silicon nitride (P31c, trigonal), α-Si$_{3}$N$_{4}$ prototype, [0001] shear on (11$\bar{2}$0), all other stresses held at zero by r2SCAN (remark: the indices depend on the axes' setting, which may be turned 180° about c from the usual one) => volume strain ε$_{V}$ under 21% applied shear strain -0.9 %, volume strain ε$_{V}$ under 24.5% applied shear strain -1.3 %, volume strain ε$_{V}$ under 28% applied shear strain -1.7 %, volume strain ε$_{V}$ under 29.8% applied shear strain -2.1 %, volume strain ε$_{V}$ under 30.6% applied shear strain -2.8 %, volume strain ε$_{V}$ under 31.5% applied shear strain -2.8 %
scandium-doped tetragonal HfO$_{2}$ (space group P42/nmc) with Sc on 6.25% of its cation sites and compensating vacancies on 1.56% of its O sites, in-plane lattice fixed to the polar phase's (001) plane at -1% biaxial strain, most stable orientation of this phase, one Hf$_{30}$Sc$_{2}$O$_{63}$ special quasirandom structure by HSE06 on r2SCAN+rVV10 geometries (remark: the same calculation in r2SCAN+rVV10 missed its lab check) => energy relative to the polar o-phase (Pca2_1) film 54.4 meV per formula unit
Si(100)-(2×1):H with one H per dimer atom, etch step (*Si)2(*SiH)Si• + HF(g) → (*Si)2(*SiH)SiF + H(g) (the dangling bond taking F from HF), 1.18 nm² slab model by rev-vdW-DF2//r2SCAN+rVV10 (remark: not checked against measurements) => reaction energy from separated reactants to separated products 0.30 eV
gas-phase ligand exchange Ni(allyl)Cp + BCl$_{3}$ = NiClCp + BCl$_{2}$CH$_{2}$CHCH$_{2}$ by PW6B95-D3(BJ)//ωB97X-D3(BJ) (remark: not checked against measurements) => ΔH‡ (298 K, triplet path, vs. separated reactants) 65.3 kJ mol⁻¹
reaction Ru(Me-amd)2(CO)2* + O* → Ru(CH3NC(CH3)NCH2)(Me-amd)(CO)2* + OH* on Ru(0001) precovered with 5.0 O per nm², 1.59 nm² cell, Me-amd: N,N'-dimethylacetamidinate by harmonic transition-state theory on optB88-vdW//rev-vdW-DF2 (remark: the same calculation in rev-vdW-DF2 missed its lab check on clean surfaces' barriers; may be too fast, as any rise to the separated fragments isn't counted) => 200 °C forward rate constant per site at unit coverages, log10(k/s⁻¹) -1.9, 300 °C forward rate constant per site at unit coverages, log10(k/s⁻¹) 0.6, 400 °C forward rate constant per site at unit coverages, log10(k/s⁻¹) 2.4
borophosphosilicate glass with three B and two P to 14 Si (modelled as Si28B6P4O75), reaction Si-O + HCl → Si-Cl + H-O of one molecule with one Si-O bond, at one 1.61 Å bond picked as typical, with the attacked Si bonded to 4 O, and the leaving O to 2 Si at an angle of 150° to the bond, with the molecule beside it, before it reacts by r2SCAN+rVV10 (remark: the glass is a bond-switching model) => interatomic distance from the attacked Si center to the leaving-group O 1.61 angstrom, Si–Cl_mol distance at the attacked Si 4.23 angstrom, Cl(molecule)–H(transferred) distance 1.29 angstrom, r(leaving O···transferred H) 3.23 angstrom
α-calcium fluoride, O–F defect pair (O$_{F}$–F$_{i}$), charge 0, atom: F with 1 O at 1.48 Å and 3 Ca at 2.46 to 2.47 Å, part of the defect by r2SCAN (remark: the ground state's spin is unsure) => ground-state Bader charge of F -0.32 e, change in F Bader charge relative to the perfect crystal 0.53 e
sublimation of solid Yb$_{2}$(C$_{5}$H$_{5}$)$_{4}$(NH$_{2}$)$_{2}$ to gaseous Yb$_{2}$(C$_{5}$H$_{5}$)$_{4}$(NH$_{2}$)$_{2}$, molecular crystal, space group I222 by PBE0-D4//rev-vdW-DF2 (remark: the same calculation in rev-vdW-DF2 missed its lab check on differences between like compounds) => static-lattice sublimation energy 135.1 kJ mol⁻¹, ΔH$_{sub}$(298 K) 128.9 kJ mol⁻¹, D4 vdW part of the vibrationless sublimation energy 130.9 kJ mol⁻¹
non-crystalline In-Ga oxide of metal composition In:Ga = 1:1, Ga atom (bonded to 4 O; 2.96 Å from the defect) at interstitial H (charge -1; as H on metal; nearest metals In at 1.8 Å, Ga at 2.9 Å, Ga at 3.0 Å, Ga at 3.2 Å and Ga at 3.3 Å) by r2SCAN (remark: not checked against measurements; a learned potential made the glass; usually not the lowest form at this charge; without the cell's charged background, about 0.2 eV higher per unit of positive charge; with the core hole its sign may differ) => initial-state Ga 1s core-level shift (CLS) from the mean Ga binding energy in the defect-free film 0.07 eV, Ga 1s binding energy shift without final-state effects, relative to the same atom in the absence of the defect -0.01 eV
oxidation of the Ge-H bond of GeH(SiH$_{3}$)$_{2}$-H (SiGe cluster model) by H$_{2}$O$_{2}$(aq) with HF(aq), 3 more explicit waters, c(etchant) = 1 mol/L, etchant preassembled, oxidation in one step by r2SCAN-D4/SMD//B3LYP-D4 (remark: this method missed its lab check; the change with temperature is unreliable; B3LYP-D4 and ωB97M-V disagree, so the saddle may be misplaced; ωB97M-V's barriers for Ge and SiGe are far above those from measured etch rates) => common logarithm of the transition-state theory (TST) rate per bond per second with 1 molar pre-associated etchant at 80 °C -0.4
CH2CO adsorbed on Ni/Si-terminated NiSi(010) (axes b < a < c) by detailed balance with unit sticking on r2SCAN+rVV10//rev-vdW-DF2 (remark: the same calculation in rev-vdW-DF2 missed its lab check on binding energies) => desorption rate constant at 200 °C, log10(k/s⁻¹) -12.2, desorption rate constant at 300 °C, log10(k/s⁻¹) -6.9, desorption rate constant at 400 °C, log10(k/s⁻¹) -3.2
reaction H$_{2}$* → 2 H* on Si-terminated NiSi$_{2}$(111) precovered with 7.8 Cl per nm², lateral cell area: 1.15 nm² by RPBE//rev-vdW-DF2 (remark: a stray imaginary mode, so a lower structure may lie near; DFT didn't follow the whole path) => energy barrier for the surface reaction from the adsorbed initial state 1.44 eV, reverse activation barrier from the separately adsorbed products 0.90 eV, saddle-point energy with respect to the gaseous reactant 1.45 eV
Zr at the coincidence interface of Rh(111) with N-terminated TiN(111), one solute atom per 1.00 nm², matched at 16:13 surface cells, rotated by 13.9°, TiN strained by -0.4% and -0.4% by r2SCAN (remark: not checked against measurements; an idealized interface, with no sites tried inside the TiN; the host has moments that may be an artifact) => E$_{seg}$,FS (solute, bulk Rh substitutional site to TiN fracture surface, negative if bound) -1.69 eV
O vacancy decorated with NH near the interface of amorphous SiO$_{2}$ on amorphous InGaZnO$_{4}$, at a depth of 0.3 Å in amorphous SiO$_{2}$ from interface 1 by r2SCAN (remark: one site in one model; the passivant doesn't stay bonded at the defect; not checked against measurements) => NH binding energy (positive = bound) vs. the free radical, charge state +1 before and after 5.46 eV
bare anatase TiO2(101), C atom (bonded to H, O and 2 C) of intact adsorbed AlMe2(OiPr), coverage 0.86 per nm² by r2SCAN+rVV10 => bonded C–H distance 1.09 angstrom, bonded C–O distance 1.47 angstrom, shortest C–C bond 1.51 angstrom, largest bonded C–C distance 1.52 angstrom, perpendicular height above the outermost heavy atom of the adsorbate-free substrate 2.2 angstrom
interstitial O near the interface of HfO$_{2}$/SiO$_{2}$ on Si(110), 3.5 Å into the amorphous HfO2 from interface 3, the second interface of SiO2 with HfO2, bonded to 1 Hf + 1 Si at charge 0, bonded to 2 Hf + 1 Si at charge -2, Fermi level at the VBM of Si, against O2 molecules by r2SCAN (remark: one site in one model; its depth differs with its charge; not checked against measurements) => defect formation energy in charge state -2 -0.33 eV